Ca4Bi4WO13 [#83] was studied in HSE06 hybrid DFT, where its calculated bandgap equals 2.59 eV. Within r2SCAN meta-GGA, Fe3Rh2Ga [#164] is found to have a shear modulus G of 91 GPa and an E of 238 GPa.